Computed values

r²SCAN+D3(BJ) predicts that In4Se3S (R3m) (+0.5% uniaxial strain along [11-20]) has a calculated energy gap of 0.88 eV.
HSE predicts that barium gold oxide (BaAuO2) (#12) has a calculated energy gap of 2.68 eV.
OFR2 gives Zr2SnN (R3m) a calculated energy gap of 0.00 eV.
HSE06+D3(BJ) predicts that zinc silicon nitride (#160) (-1% biaxial strain in the (10-10) plane) has a calculated energy gap of 2.10 eV.
DSH predicts that CdNaPTe4 (#82) has a calculated energy gap of 2.01 eV.
PBEsol+D3(BJ)+U predicts that SnCdTeO6 (#149) has a calculated energy gap of 1.48 eV.
HSE gives potassium barium oxide (K2BaO2) (#164) a calculated energy gap of 3.36 eV.
sX-LDA predicts that Mg3ZnO4 (Pmm2) has a calculated energy gap of 3.64 eV.
HSEsol+SOC predicts that RuIrGa2 (P4/mmm) has a calculated energy gap of 0.00 eV.
rVV10 gives niobium tungsten telluride (NbWTe4) (#10) a calculated energy gap of 0.00 eV.
HSE predicts that Cd3Se2Te (#44) has a calculated energy gap of 1.33 eV.
HSE06+D3(BJ) predicts that InGa2SbTe6 (#8) has a calculated energy gap of 0.38 eV.
HSE gives InZr2Ti (P4/mmm) a calculated energy gap of 0.00 eV.
HLE17 predicts that rubidium potassium silver antimonide (RbKAgSb) (#40) has a calculated energy gap of 1.71 eV.
HSE gives Cu2CdSiSe4 (Pmn21) (-1% uniaxial strain along [100]) a calculated energy gap of 1.61 eV.
GGA-PBEsol gives Mg3Pt2Au (P4/mmm) (-1.5% biaxial strain in the (110) plane) a calculated energy gap of 0.00 eV.